Computed values

Compound  Space group  System  Theory  Remark  Result
reaction Co(tmeda)(CH3)Cl* → Co(tmeda)Cl* + CH3* on Al/Co-terminated CoAl(110)  -  tmeda: tetramethylethylenediamine  harmonic transition-state theory on RPBE//rev-vdW-DF2  may include the slab's own magnetism  log10(kf/s⁻¹) at 200 °C 13.0; log10(kf/s⁻¹) at 300 °C 13.1; log10(kf/s⁻¹) at 400 °C 13.1; log10 kb (s⁻¹ per site, unit coverages) at 300 °C 2.9
gas-phase dissociative ionization e⁻ + PMe → P + CH3⁺ + 2 e⁻  -  -  r2SCAN-D4//ωB97X-D3(BJ)  not checked against measurements  0 K thermochemical threshold energy 12.83 eV
the reaction BN* → B* + N* on Mo(110)  -  -  rev-vdW-DF2  not checked against measurements  ΔE_rxn (species adsorbed separately) 0.49 eV
beryllium monoxide  P63mc  I1 stacking fault on (0001), under 3% tensile strain along the plane's normal, counting the work against that constant stress, repeated every 47 Å  DFT (r2SCAN)  not checked against measurements  calculated bandgap narrowing 0.024 eV; ΔE_VBM (E_VBM minus that of the perfect crystal) 0.016 eV; CBM shift relative to the perfect crystal -0.008 eV
the reaction H2O* + Cl* → HCl* + OH* on Co/Si-terminated CoSi(100)  -  -  optB88-vdW//rev-vdW-DF2  not checked against measurements  ΔE_rxn (species adsorbed separately) 0.51 eV
third transition structure along the Si–N scission pathway for the aqueous reaction of NH2O⁻ with silicon nitride modeled as a Si(NHSiH3)3-NH2 cluster  -  3 further explicit waters, etchant at 1 mol/L, associative path; at this point: Si-O forms  ωB97M-V/SMD//B3LYP-D4  -  Si(central)–N(leaving) Wiberg index 0.40; intrinsic atomic orbital partial charge on the central silicon atom 1.70 e; charge of the departing N atom in the intrinsic atomic orbital basis -0.74 e; Wiberg bond index of the forming Si–O bond 0.11
polar orthorhombic (Pca21) ZrO2 with Sr on 3.12% of the cation sites and compensating vacancies on 1.56% of the O sites  -  (111) film at -3% biaxial strain, one quasi-random Zr31SrO63 cell, uniform polarization reversal with oxygen crossing the cation planes, through Pbcm  DFT (LDA)  the same calculation in r2SCAN+rVV10 missed its lab check; real films switch at far lower fields  ideal coercive field from the steepest point of the switching energy profile, forward 13.3 MV/cm; homogeneous-switching coercive field from the path's steepest slope, backward 17.3 MV/cm
formation of MoO(HCl)(NH2)Cl3* from MoO(NH3)Cl4* on the Mo/N-terminated (001) surface of β-Mo2N  -  -  r2SCAN+rVV10//rev-vdW-DF2  this method puts whole depositions too far uphill; may include the slab's own magnetism  ΔE_rxn (species adsorbed separately) 1.74 eV